Computed values

Compound; Symmetry; System; Theory; Remark; Energy of formation [eV]
rutile TiO2; P42/mnm; neutral Ti vacancy, 24-atom cell, O-rich; r2SCAN; doubtful: it includes the strain energy of another functional's geometry; 5.93
modderite (CoAs); -; Co_As×, As-rich limit, 32-atom supercell; MACE-MPA-0 (machine-learned potential); -; 2.48
zinc-blende GaP; F-43m; neutral Ga interstitial, 32-atom cell, P-rich; r2SCAN; doubtful: it includes the strain energy of another functional's geometry; 5.22
orthorhombic Ru₂RhNiAl₄; Pmm2; Vac_Al× (next to 6 Al, 2 Rh and 6 Ru), 32-atom simulation cell, with respect to the elemental phases; r2SCAN; -; 4.55
tetragonal Ti₃HfCN₃; P4/mmm; Vac_N× (next to 6 Ti), 32-atom simulation cell, with respect to the elemental phases; PBE; -; 2.04
orthorhombic Sr₂SnS₄; Ama2; Vac_S× (3-fold site), 28-atom simulation cell, with respect to the elemental phases; PBEsol; -; 1.49
hexagonal Gd₂O₃; P3̄m1; Vac_O× (6-fold site), O-rich limit, 30-atom supercell; PBEsol; -; 6.07
monoclinic KNaH₂S₂; Pm; Kᵢ×, 36-atom simulation cell, with respect to the elemental phases; LDA; doubtful: it includes the strain energy of another functional's geometry; -0.24
monoclinic Pt₃PdGe₂Si₂; Pm; Ge_Pd×, 32-atom simulation cell, with respect to the elemental phases; SevenNet-l3i5 (machine-learned potential); -; 1.66
MgZn2O3; Cm; neutral Mg-on-Zn antisite (site 3 of 4), 36-atom cell, from the pure elements; LDA; doubtful: it includes the strain energy of another functional's geometry; -2.19
tetragonal CdZnTe₂; P4̄m2; Vac_Te×, 32-atom simulation cell, with respect to the elemental phases; r²SCAN+SOC; doubtful: it includes the strain energy of another functional's geometry; 2.49
Sb2SSeTe; -; neutral Te vacancy (6-fold site) in a sheet, 20-atom cell, from the pure elements; PBE; -; 1.20
monoclinic InAl₅N₆; Cm; Vac_N× (site 5 of 6), 36-atom simulation cell, with respect to the elemental phases; SevenNet-l3i5 (machine-learned potential); -; 4.03
hexagonal WTiSe₂Te₂; P6̄m2; Se_Te×, 24-atom simulation cell, with respect to the elemental phases; rev-vdW-DF2; -; -0.93
orthorhombic SiO₂; Ima2; Vac_Si×, Si-rich limit, 36-atom supercell; r²SCAN+D3(BJ)-ATM; doubtful: it includes the strain energy of another functional's geometry; 17.08
orthorhombic WMo₃Te₈; Imm2; Vac_Te× (site 4 of 4), 24-atom simulation cell, with respect to the elemental phases; PET-OMAD-S (machine-learned potential); doubtful: it includes the strain energy of another functional's geometry; 2.94
rock-salt MgO; -; Heᵢ×, O-rich limit, 32-atom supercell; SevenNet-0 (machine-learned potential); doubtful: it includes the strain energy of another functional's geometry; 0.94
NiSi2; Fm-3m; neutral Ni vacancy, 24-atom cell, Ni-rich; SevenNet-l3i5 (machine-learned potential); -; 1.44
SnSi2O6; C2; neutral O vacancy (site 2 of 3), 36-atom cell, from the pure elements; SevenNet-l3i5 (machine-learned potential); -; 5.29
NbS2Cl2; C2/m; neutral S vacancy (site 2 of 2), 30-atom cell, from the pure elements; PBE+D3(BJ); -; 0.85
RuCoAl2; P4/mmm; neutral Ru-on-Co antisite, 32-atom cell, from the pure elements; MACE-MPA-0 (machine-learned potential); -; -0.11
triclinic MgTiO₃; P1̄; Mgᵢ×, 30-atom simulation cell, with respect to the elemental phases; MACE-MPA-0 (machine-learned potential); -; 0.00
rhombohedral CsLaS₂; R3̄m; Vac_S×, (0001) biaxial strain ε = +2% (indexed on the ordered crystal's axes), 28 atoms per cell, elemental reference states; PBEsol; -; 4.57
tetragonal WSi₂; I4/mmm; Oᵢ×, biaxially strained by -2.4% in the (001) plane, supercell of 27 atoms, tungsten-rich; revPBE; doubtful: it includes the strain energy of another functional's geometry; 3.45
Zr₂CSn MAX phase; P6₃/mmc; Vac_Sn×, 32-atom simulation cell, with respect to the elemental phases; PBEsol; -; 2.66
orthorhombic LaAlO₃; Imma; Vac_O× (site 1 of 2), 40-atom simulation cell, with respect to the elemental phases; MACE-MPA-0+D3(BJ) (machine-learned potential); -; 6.34
tetragonal Al₃In; I4/mmm; Cᵢ×, In-rich limit, 36-atom supercell; PBEsol; -; 0.99
tetragonal ZrSi₄GeN₈; I4̄; Vac_N× (next to 2 Si), 28-atom simulation cell, with respect to the elemental phases; SevenNet-l3i5 (machine-learned potential); -; 3.62
tetragonal ZrTiN₂; P4/mmm; Vac_Ti×, 32-atom simulation cell, with respect to the elemental phases; r2SCAN; -; 2.47
galena (PbS); -; Liᵢ×, Pb-rich limit, 32-atom supercell; rSCAN; -; -0.22
trigonal Mo₂SSe₃; P3m1; S_Se× (site 1 of 3), 24-atom simulation cell, with respect to the elemental phases; PBE+D3(BJ); -; -0.52
3R-WS₂; -; S_W×, W-rich limit, 36-atom supercell; PBE+D3(BJ); -; 7.16